Simulation summary

We ran DFT (r2SCAN) on a neutral Ge vacancy (5-fold site) in YPt2Ge2 in P4/nmm (30-atom cell) and found that its DOS near EF (about ±0.4 eV) is 0.482 states/eV per atom.
When a Bi-for-Ga substitution in hexagonal gallium(II) telluride (sublattice concentration 1/16) is calculated with rVV10, the DOS near EF (about ±0.4 eV) is 0.071 states/eV per atom.
We ran DFT-PBEsol on a neutral In-on-Pd antisite (site 4 of 4) in Mg2Pd9In in P4/mmm (supercell of 24 atoms) and found that its DOS near EF (about ±0.4 eV) is 0.686 states/eV per atom.
When a neutral C interstitial defect in CaRhAl11 in P-1 (supercell of 26 atoms) is calculated with vdW-DF3-opt1, the DOS near EF (about ±0.4 eV) is 0.354 states/eV per atom.
We ran DFT-PBEsol on a neutral In-on-Ag antisite in AgCuIn4 in Cccm (supercell of 36 atoms) and found that its DOS near EF (about ±0.4 eV) is 0.363 states/eV per atom.
When a Nb-for-Ta substitution (next to 3 Se and 3 Te) in TaWSe3Te in P3m1 (sublattice concentration 1/8) is calculated with rVV10 (remark: doubtful: the cells may differ in a second way, such as a distortion that only some of them made, so their differences needn't come from the stated change), the DOS near EF (about ±0.4 eV) is 0.440 states/eV per atom.
When a Ga-for-Zn substitution in Cu7Zn in Fm-3m (sublattice concentration 1/4) is calculated with DFT-PBEsol, the DOS near EF (about ±0.4 eV) is 0.291 states/eV per atom.
When a Ga-for-B substitution in Nb3B2 in P4/mbm (sublattice concentration 1/12) is calculated with rev-vdW-DF2, the DOS near EF (about ±0.4 eV) is 0.336 states/eV per atom.
We ran DFT (r2SCAN) on Ga substituting for Si in Nb5Si3 in P63/mcm (1 in 12) (remark: doubtful: the cells may differ in a second way, such as a distortion that only some of them made, so their differences needn't come from the stated change) and found that its DOS near EF (about ±0.4 eV) is 0.580 states/eV per atom.
When YCu2P2 in P4/nmm is calculated with PBEsol+SOC, the DOS near EF (about ±0.4 eV) is 0.254 states/eV per atom.
We ran DFT (r2SCAN) on LaPdMnGe2 in I-4m2 and found that its DOS near EF (about ±0.4 eV) is 0.352 states/eV per atom, its spin polarization P close to the Fermi level is 6.42 % and its maximum local spin moment is 3.985 μ_B.
We ran DFT (r2SCAN) on MgZr3Co3Ru in Cm and found that its DOS near EF (about ±0.4 eV) is 0.491 states/eV per atom, its spin polarization P close to the Fermi level is 16.05 %, its maximum local spin moment is 1.230 μ_B and its ΔH_mix relative to MgZr3Ru4 (R-3m) and MgZr3Co4 (R-3m) is 5.163 meV/atom.